compound, case, theory, remark, "energy of the initial configuration referenced to the lone neutral dangling bond, a free H2 molecule and a hole at the In0.5Ga0.5As VBM [eV]"
Ga dangling bond with two As and one O back-bond near the Al2O3/cation-terminated In0.5Ga0.5As(001) interface, "0.5 Å into the In0.5Ga0.5As from interface 1, the upper cation-terminated (001) face of In0.5Ga0.5As against Al2O3, total charge +1, reaction: Ga-H + H in a bond of the channel → bare Ga + H2", DFT-HSE06, one path at one site in one model; the bonds that change differ from those named; the reactants have a lower arrangement; not checked against measurements, -0.49